Task: estimate the PBEsol result for hexagonal strontium mercury silicide (SrHgSi) in P6_3/mmc (+0.8% [0001] uniaxial strain) (remark: without LO-TO splitting).
Answer: top optical phonon 267 cm-1